r2SCAN+rVV10 run on 1L-SnS2/VTe2 interface finished: unrelaxed work of separation W_sep = 0.276 J m⁻², equilibrium interlayer distance d_eq = 3.396 angstrom, contact work function = 4.825 eV, ΔE_vac on adding the sheet = 0.375 eV